Compound & Space group & Theory & Result \\
\hline
Nb-Fe-Pt-Sn compound Nb2FePtSn2 & I-42d & DFT-r2SCAN & unit-cell parameter a 6.117 Å; c lattice constant 12.12 Å \\
ZrTaO4 & P-1 & DFT-PBEsol & electronic density of states near the Fermi level (within about 0.4 eV) 0.464 states/eV per atom \\